compound; space group; system; theory; remark; workfunction [eV]
MoCo3Ni4; I4/mmm; (100) surface, 6.9 Å film; PBEsol; doubtful; 4.80
Pd6SnSb2; P-62m; (10-10) surface, 6.4 Å film; PBEsol; -; 4.63
Mn4RhCo3 (100) surface; I4/mmm; 8.1 Å film; AM05; -; 4.52
Ca4La (11-20) surface; R-3m; 7.6 Å film; HSE06; -; 2.81
HfZrCuSi4; Cmcm; (001) surface, 3.7 Å film; HISS; -; 4.44
ScNiC2; P4/nmm; (100) surface, 10.0 Å film; HSE06; -; 3.54
HfAu2Al (10-10) surface; P63/mmc; 11.4 Å film; HSE06; -; 4.12
PtPdTe3S; P3m1; 2D sheet, 2 layers; HSE06+D3(BJ); doubtful; 4.49
Pd6Zn2B; Fm-3m; (111) surface, 9.1 Å film; PBEsol; -; 4.89
Au8Al; C2/m; (100) surface, 4.4 Å film; r2SCAN; -; 4.88
In3SeF7; -; substitutional O on the F site (site 1 of 3) in a sheet, 1 in 21; PBEsol; doubtful; 7.39
SrMgAu2Ge2 (11-20) surface; P-3m1; 4.4 Å film; TM; -; 4.00
ScHfZn2 (110) surface; P4/mmm; 9.2 Å film; HSE06; -; 3.93
SrNi4Sn2 (101) surface; I4/mcm; 13.7 Å film; r2SCAN; -; 3.63
AuGeTe4; -; (100) film, about 10 Å thick (on the ordered crystal's own axes); LDA; -; 5.05
BaMg2AuAg (100) surface; I4mm; 6.7 Å film; r²SCAN+SOC; -; 3.25
Sc4Pt2AuAg (11-20) surface; R-3m; 11.7 Å film; HSE06; -; 3.63
Ca2Ni2Ge; -; (100) surface slab, about 9 Å thick (on the ordered crystal's own axes), with Ba for the outermost Ca; HSE06; -; 1.92
HgSb2; -; (110) film, about 10 Å thick; r2SCAN; -; 4.44
Ba6Pt2Au; P-31m; (10-10) surface, 20.5 Å film; r²SCAN+rVV10+SOC; -; 2.36
Hf3Si (100) surface; I4/mmm; 4.1 Å film; SCAN+rVV10; -; 3.93
Zr3Mn3Ge2Si; -; (10-10) film, about 11 Å thick (on the ordered crystal's own axes); HSE06; doubtful; 3.49
Ti2WAl; Fm-3m; (110) surface, 6.7 Å film; HSE12; -; 4.68
Ta3MoAs3P (010) surface; Cm; 8.4 Å film; r²SCAN+SOC; -; 4.81
YAuCuIn; -; (110) surface slab, about 10 Å thick; rev-vdW-DF2; -; 3.98
Mn4GaAl; Cmmm; (100) surface, 7.8 Å film; HSE06; doubtful; 4.46
Zr2PtGe2; P4/mbm; (100) surface, 9.8 Å film; PBEsol; -; 3.63
UCu2P2; P-3m1; (11-20) surface, 3.8 Å film; r2SCAN; -; 4.00
VPd3; Pm-3m; (111) surface, 8.9 Å film; HSE06; -; 4.56
NaGeSb; P63mc; (10-10) surface, 13.9 Å film; MS-PBEl; -; 3.69
Sc3HfPd4 (11-20) surface; R-3m; 11.6 Å film; r²SCAN+SOC; -; 3.63
Y4AuAl3; P4/mmm; (110) surface, 12.6 Å film; PBEsol; -; 3.58